First-principles data

Within r²SCAN+U, VOsTi4Na2O14 (space group R3m) is found to have a magnetic moment of 0.00 Bohr magnetons per atom.
Within r2SCAN, SnCoSi2 (space group P21/c) is found to have a magnetic moment of 0.00 Bohr magnetons per atom.
V2CrO7 (space group I-4m2) was studied in r2SCAN (remark: the magnetic order is undecided), where its magnetic moment equals 0.20 Bohr magnetons per atom.
Within r²SCAN+rVV10, Sn3Al2N4 (space group P-3m1) is found to have a magnetic moment of 0.00 Bohr magnetons per atom.
TiGeMoO6 (space group P-421m) was studied in r²SCAN+U (remark: the magnetic order is undecided), where its magnetic moment equals 0.22 Bohr magnetons per atom.
Mn3ScP3 (space group Cmc21) was studied in r²SCAN+rVV10, where its magnetic moment equals 0.67 Bohr magnetons per atom.
Mn5MoTaHf2 (space group R-3m) was studied in r2SCAN, where its magnetic moment equals 0.00 Bohr magnetons per atom.
Within r2SCAN, KNa2MnGa2O10H4 (space group P1) is found to have a magnetic moment of 0.00 Bohr magnetons per atom.